{"compound": "SiO2/GaN stack with interfaces on the polar GaN faces", "system": "added Ge atom (bonded to 3 N at 1.78 to 1.80 Å; 1.2 Å into the GaN from the interface at the Ga face (0001) of GaN) at a Ga dangling bond (backed by three N) with Ge in place of the Ga (charge +2; 1.2 Å into the GaN from the interface at the Ga face (0001) of GaN) in a stack", "method": "HSE06 ΔSCF", "remark": "atoms' shifts narrowly missed their lab check; one small model of the interface", "Ge 2p ΔBE, solid (vs. GaN VBM) minus GeH4 gas (vs. vacuum level) [eV]": -5.96}